Computed values

PtZn8 (I4/mmm), +2% biaxial strain in the (001) plane by PBEsol => volume per atom 14.1 Å³ per atom
rhombohedral Ga4AlN2P3 (R3m) by PET-OMat-S (machine-learned potential) => K0 96 GPa